DFT results

formula & space group & case & method & remark & result \\
\hline
MgNiSi & No. 129 & - & r²SCAN & - & average volume per atom 14.9 Å³/atom \\
VSbO5 & No. 15 & neutral O vacancy (Vac_O), oxygen chemical potential at its upper limit & r²SCAN & - & defect formation energy 2.67 eV \\
TiO(SeO3) & No. 62 & - & HSE & - & calculated minimum direct band gap 4.11 eV \\
Co3Ni4ZnGa4 & No. 51 & - & r²SCAN & the magnetic order is undecided & maximum local magnetic moment 2.15 Bohr magnetons; magnetic polarization J 0.43 T; spin polarization ratio at the Fermi energy (absolute value) 33 %; energy of the lowest non-ferromagnetic order relative to the ferromagnetic state 0.0 meV per magnetic atom \\
CaIn2Pb4 & No. 2 & - & r²SCAN & - & ρ_calc 8.84 g cm⁻³; cohesive energy (E_coh) 2.77 eV per atom; DOS at E_F 0.50 per eV per atom \\
(111)-oriented TbCu4Cd surface & No. 216 & - & r²SCAN & on the Tb side of (111), C next to Tb, H to Cu & r2SCAN dissociative adsorption energy of CH4 (adjacent fragments) 0.23 eV \\
GdMgAlO4 & No. 26 & H at an interstitial site (H_i) & r²SCAN & may include the filling of a band & binding energy of a single interstitial H atom -1.99 eV \\
PbNd3Sb4Se4S8 & P1 & (100) surface & r²SCAN & - & r2SCAN E_ads(H2O, molecular) -0.85 eV \\
Cd2TeSe & No. 156 & - & r²SCAN+rVV10 & - & E_f -0.60 eV per atom \\
SrLa2Sb2Se3 & No. 129 & - & r²SCAN+rVV10 & - & net magnetization 0.00 μB per atom \\
Ba2CoSbO6 & No. 187 & neutral O vacancy (VO), oxygen chemical potential at its upper limit & r²SCAN+U & - & defect formation energy 2.52 eV \\
Ba2SrTa2O5N2 & No. 139 & - & HSE & - & calculated minimum direct band gap 2.78 eV; bandgap calculated with spin–orbit coupling (SOC) 2.19 eV \\